Calculated properties

[Ga(CH₃N₅)(OH)(H₂O)₄]²⁺(aq) ⇌ [Ga(CH₃N₅)(OH)₂(H₂O)₃]⁺(aq) + H⁺(aq), ligand, in any protonation state: 5-aminotetrazolate by PBE0-D3(BJ)/SMD//B3LYP-D4 with 12 explicit outer waters (remark: the same calculation in ωB97M-V/SMD missed its lab check; the method's mean absolute error on like measurements is 2.2 log units) => acid ionization constant (pK_a) at 25 °C 4.6
the aqueous equilibrium C4H5O5⁻ ⇌ C4H4O5²⁻ + H⁺, ligand, in any protonation state: L-malate by ωB97M-V/SMD//B3LYP-D4 with 12 explicit outer waters (remark: the method's mean absolute error on like measurements is 1.1 log units) => acid ionization constant (pK_a) at 25 °C 3.4, standard Gibbs energy of reaction (Δ_rG°) at 25 °C 19.5 kJ/mol
the aqueous equilibrium [NbF4(OH)(H2O)] ⇌ [NbOF4(H2O)]⁻ + H⁺ by ωB97M-V/C-PCM//B3LYP-D4 with no outer waters and a literature proton hydration energy (remark: the same calculation in ωB97M-V/SMD missed its lab check) => acid ionization constant (pK_a) at 25 °C -8.3
aqueous deprotonation with ligand loss [Ga(OH)₂(H₂O)₄]⁺ → [Ga(OH)₃(H₂O)₂] + H₂O + H⁺ by LC-ωPBE-D3(BJ)/SMD//B3LYP-D4 with no outer waters and a literature proton hydration energy (remark: the same calculation in ωB97M-V/SMD missed its lab check; the method's mean absolute error on like measurements is 4.1 log units) => acid ionization constant (pK_a) at 25 °C 1.0